Computed values

YScMn<sub>2</sub>CSi<sub>2</sub> (Cm), nickel at the manganese position (Ni<sub>Mn</sub>) (site 1 of 2), site fraction 1/8 | PBEsol+DMFT | largest long-lived d-shell local moment in the paramagnetic state 1.008 Bohr magnetons | maximum short-time (τ = 0) d-shell moment 2.175 Bohr magnetons
copper monoxide (P4<sub>2</sub>/mmc), tellurium at the copper position (Te<sub>Cu</sub>), site fraction 1/16 | PBEsol+DMFT | largest long-lived d-shell local moment in the paramagnetic state 0.864 Bohr magnetons | maximum short-time (τ = 0) d-shell moment 0.949 Bohr magnetons
MgSc<sub>3</sub>Fe<sub>2</sub> (P4/mmm) | PBEsol+DMFT | largest long-lived d-shell local moment in the paramagnetic state 0.411 Bohr magnetons | maximum short-time (τ = 0) d-shell moment 1.722 Bohr magnetons | quasiparticle mass enhancement 1.340
L12 MnPd<sub>3</sub> (111), d<sub>slab</sub> = 8.9 Å | PBEsol+DMFT | largest long-lived d-shell local moment in the paramagnetic state 4.192 Bohr magnetons | maximum short-time (τ = 0) d-shell moment 4.257 Bohr magnetons
NiBi<sub>2</sub>O<sub>6</sub> (P4<sub>2</sub>/mnm) | PBEsol+DMFT | largest long-lived d-shell local moment in the paramagnetic state 1.775 Bohr magnetons | maximum short-time (τ = 0) d-shell moment 1.848 Bohr magnetons
MnFeCoSi (F-43m) | PBEsol+DMFT | largest long-lived d-shell local moment in the paramagnetic state 3.004 Bohr magnetons | maximum short-time (τ = 0) d-shell moment 3.272 Bohr magnetons
RuAsO<sub>4</sub> (I4<sub>1</sub>md) | PBEsol+DMFT | largest long-lived d-shell local moment in the paramagnetic state 0.869 Bohr magnetons | maximum short-time (τ = 0) d-shell moment 1.438 Bohr magnetons
NbFe4Pd (F-43m), neutral Nb-on-Pd antisite, 24-atom cell | PBEsol+DMFT | largest long-lived d-shell local moment in the paramagnetic state 1.281 Bohr magnetons | maximum short-time (τ = 0) d-shell moment 2.149 Bohr magnetons